We ran r2SCAN meta-GGA on interstitial Rh in amorphous Sc<sub>2</sub>O<sub>3</sub> (charge state +1, ground-state site in each structural model, averaged over models) (remark: this method missed its lab check; a learned potential made the glass) and found that its nearest-neighbor distance of Rh is 2.02 Å. We ran DFT (PBEsol) on a single platinum adatom at the B-type step edge, with its triangular microfacet, on silver (111) (remark: the same calculation in r2SCAN+rVV10 missed its lab check on barriers; the adatom is metastable, as it's lower once it enters or rearranges the surface) and found that its E<sub>d</sub> on the upper terrace (hop mechanism) is 0.042 eV, its diffusion barrier for hopping along the lower step edge is 0.568 eV, its downhill hopping barrier across the step, from the upper edge is 0.862 eV, its additional step-edge barrier for hopping down, taken as descent saddle energy minus terrace saddle energy is 0.742 eV, its descent saddle-point energy for the exchange mechanism, relative to the upper-edge adsorption site is 0.005 eV and its E<sub>ES</sub> (exchange), descent saddle relative to terrace saddle is -0.114 eV. We ran DFT-LDA on one monolayer of Sn<sub>2</sub>STe in the SnS structure type, oriented with Sn,S above and Sn,Te below (paraelectric reference structure, lattice constants of the ferroelectric phase) (remark: not checked against measurements; the gap closes away from the polar form, so it's sensitive to the k-mesh) and found that its total energy with respect to the polar structure is 90.98 meV per 4-atom cell. We ran PW6B95-D3(BJ)//ωB97X-D3(BJ) on the prereaction complex for gas-phase formation of MoO<sub>2</sub>(OH)<sub>2</sub> and HBr from MoO<sub>2</sub>(OH)Br and H<sub>2</sub>O by protonolysis (multiplicity: singlet) (remark: not checked against measurements) and found that its enthalpy at 298 K with respect to the infinitely separated reactants is -36.4 kJ mol⁻¹. We ran HSE06//r2SCAN+rVV10 on the removal of one surface atom as CO(g) on diamond(100)-(2×1), with one H on each dimer atom, after adsorbing 2.0 O per nm² (1.01 nm² surface cell) (remark: not checked against measurements; a rebuilt layer, which a real surface needn't reach; an upper bound) and found that its removal energy at the easiest site found, with any ligands taken from the surface is 3.73 eV. We ran HSE06 on r2SCAN geometries on an O atom (bonded to 2 Ga and 2 Zn at 1.83 to 2.14 Å) in a-Ga-Zn-O (cation ratio Ga:Zn = 1:2) (pristine, quenched model 5) (remark: such values missed their lab check; a learned potential made the glass; the sign means little, as η is near 1) and found that its ¹⁷O quadrupole coupling constant (C_Q) is 1.89 MHz. When the reaction NH3(g) → N(surface) + 3/2 H2(g) on initially bare CoSi2(111), ending in a Si-Co-Si trilayer, after adsorbing 0.9 N per nm² (1.10 nm² cell) is calculated with r2SCAN+rVV10 (remark: not checked against measurements; a rebuilt layer, which a real surface needn't reach; r2SCAN+rVV10's magnetism here may be an artefact), the mean ΔE<sub>rxn</sub> from zero up to this coverage is 1.00 eV. When interstitial Co in amorphous MgSiO<sub>3</sub> (q = +1, cell-to-cell mean) is calculated with r2SCAN meta-GGA (remark: not checked against measurements; a learned potential made the glass), the overall barrier to travel 10 Å from the most stable position is 1.80 eV. We ran LAK on r2SCAN geometries on an O atom (bonded to 1 In and 3 Zn; 3.72 Å from the defect) at an O vacancy (charge +2; the missing O was bonded to 1 In, 1 Ga and 2 Zn; nearest metals Zn at 2.2 Å, Zn at 2.4 Å, Ga at 2.5 Å, In at 2.6 Å and Ga at 3.5 Å) in amorphous InGaZnO<sub>4</sub> (remark: such values missed their lab check; a learned potential made the glass) and found that its ¹⁷O quadrupole coupling constant (C_Q) is 3.25 MHz. We ran RPBE on r2SCAN geometries on Cr diffusing interstitially in Si<sub>3</sub>Ti<sub>5</sub> [P6<sub>3</sub>/mcm, hexagonal] (remark: not checked against measurements) and found that its highest saddle-point energy along the Cr diffusion path relative to bulk Cr is 2.58 eV. When a Si atom (in H2ISi; bonded to 2 H and I, and to F of the surface) of reacted SiH2I2 (split into FH2ISi (with F from the slab, with no bond to the surface) and I (on Zn)) on fluorinated wurtzite ZnO(10-10), with 11.9 F per nm² (coverage 0.75 per nm²) is calculated with r2SCAN ΔSCF on r2SCAN+rVV10 geometries (remark: its lab check passed, but had no case like this; the surface is metastable, as it has a lower form; other products may be lower), the Si 2p3/2 BE (vs. E<sub>vac</sub> of the adsorbate-free surface, one-point calibration to experiment) is 108.39 eV. When the reaction Ru(cymene)(chd)* → Ru(cymene)* + chd* on Ru(0001) precovered with 5.7 CO per nm² (1.59 nm² cell, chd: 1,3-cyclohexadiene, cymene: p-cymene) is calculated with optB88-vdW//rev-vdW-DF2 (remark: the same calculation in rev-vdW-DF2 missed its lab check on clean surfaces' barriers; the barrier may be too high, as the path starts above the reactants' lowest state; the path may rise further; only an estimate, as no saddle converged), the forward barrier E<sub>a</sub>,fwd, referenced to the adsorbed reactant is 1.67 eV. We ran binary-encounter-Bethe (BEB) theory on Hartree-Fock orbitals with an ωB97M-V threshold on gaseous GeMe (name: methylgermanium) (remark: this method missed its lab check) and found that its peak electron-impact total ionization cross section (TICS) is 7.52 Å². We ran HSE06 + one-dimensional multiphonon theory on P on Ge's site in alpha-quartz GeO2 [P3121] (net spin 1 μB at charge 0 and 0 μB at charge -1) (remark: one charge is never the lowest (negative U); near or past the s-wave limit, so it only shows fast capture; such values missed their lab check badly, and real capture can be far faster) and found that its direct nonradiative multiphonon electron capture cross section at T = 300 K, initial charge state 0 is 1.4e-13 cm², its direct nonradiative multiphonon electron capture cross section at T = 150 K, initial charge state 0 is 2.1e-13 cm², its direct nonradiative multiphonon electron capture cross section at T = 450 K, initial charge state 0 is 9.9e-14 cm², its direct multiphonon rate coefficient for electron capture at T = 300 K into the defect with initial charge q = 0 is 2.5e-06 cm³/s and its activation energy of the electron capture cross-section near 300 K, charge state 0 is -0.02 eV. When the reaction Hf(N(CH3)2)3(NH)* → Hf(N(CH3)2)2(NH)* + N(CH3)2* on Hf/N-terminated HfN(100) is calculated with rev-vdW-DF2 (remark: this method puts whole depositions too far uphill), the reaction energy relative to isolated adsorbed species, without coadsorbate interactions is 0.49 eV. We ran PBEsol on r2SCAN geometries on Cd diffusing interstitially in Mo<sub>3</sub>Si [Pm-3n, cubic] (remark: not checked against measurements; a lower path may be missing) and found that its activation energy for migration in three dimensions is 1.98 eV and its highest saddle-point energy along the Cd diffusion path relative to bulk Cd is 10.15 eV. When Os on N's site in NbN [P-6m2] (rich limits set by the pure elements or spontaneous vacancies, ignoring other compounds) is calculated with PBEsol on r2SCAN geometries (remark: not checked against measurements; may not be converged with the cell's size), the solution energy of Os under Nb-rich conditions, relative to bulk Os is 8.47 eV and the solution energy of Os under N-rich conditions, relative to bulk Os is 11.13 eV. When Cr substituting for Al in AlAs (charge-state-specific ground-state geometry) is calculated with r2SCAN meta-GGA (remark: not checked against measurements), the (0/+1) defect level above the top of the valence band is 0.42 eV, the pressure dependence of the (+1/0) level above E<sub>V</sub>, d(E<sub>T</sub> − E<sub>V</sub>)/dP is 9 meV/GPa and the pressure coefficient of the energy separation from the (+1/0) level up to the CBM is -29 meV/GPa. When the band of the Si-Si stretch of SiH3 bonded to Si (mixed with the Si-Si stretch of SiH2 bonded to two Si; motion of the slab's own bonds; one mode per cell) at the reacting site after the step Si2H6(g) → Si2H5* + H* (at two neighbouring top atoms (bare Si and bare Si)) on (111)-oriented silicon with hydrogen surface termination outside the reaction site (cell area 1.2 nm²) is calculated with r2SCAN+rVV10 (remark: the product may have lower forms; less sure, as it couples to atoms that were held), the wave number (harmonic) is 395 cm⁻¹. When the reaction SiHCH3* → SiCH3* + H* on Sc/Si-terminated ScSi(010) (axes c < a < b) is calculated with r2SCAN+rVV10//rev-vdW-DF2 (remark: not checked against measurements), the reaction energy relative to isolated adsorbed species, without coadsorbate interactions is -0.21 eV. We ran r2SCAN+rVV10 on the band of the skeletal bend at Mo bonded to Cl and three O (mixed with the skeletal bend at In bonded to six O; In-O stretch of O bonded to In and Mo; 2 modes per cell) at the reacting site after the step O-H* + MoO2Cl2 → O-MoO2Cl* + HCl on hydroxylated bixbyite In<sub>2</sub>O<sub>3</sub>(111) surface with 3.4 bridging OH/nm² (cell area 1.8 nm²) (remark: such values missed their lab check in r2SCAN+rVV10; the product may have lower forms) and found that its ν̃_harm of the band's lowest-wavenumber component is 335 cm⁻¹ and its ν̃_harm of the band's highest-wavenumber component is 339 cm⁻¹. We ran rev-vdW-DF2 on the band of the Si-B stretch of BH2 bonded to Si (one mode per cell) at the reacting site after the step BH3(g) → BH2* + H* (at the two atoms of one dimer (bare Si and bare Si)) on clean Si0.25Ge0.75(001)-2×1 (2.5 nm² cell) (remark: not checked against measurements; the product may have lower forms) and found that its out-of-plane IR intensity per cell is 0.7 km/mol. We ran r2SCAN+rVV10 on O on As's site in Al2SbAs [P-4m2] (an ordered alloy) and found that its Bader charge on O for defect charge state q = +1 is -1.79 e and its Bader charge on O for defect charge state q = -1 is -1.82 e. When Be/Ge co-substituted wurtzite GaN with cation-site fractions of 12.5% Be and 12.5% Ge (stress-free, single Ga<sub>36</sub>Be<sub>6</sub>Ge<sub>6</sub>N<sub>48</sub> special quasirandom structure, collective polarization reversal through the hexagonal-BN-like intermediate) is calculated with DFT-LDA (remark: not checked against measurements), the ferroelectric switching barrier is 452.3 meV per formula unit, the energy of the polarization-reversed state with respect to the starting state, for a fixed dopant arrangement is 1.2 meV per formula unit and the P<sub>s</sub> along c (ΔP/2) is 140.6 μC cm⁻².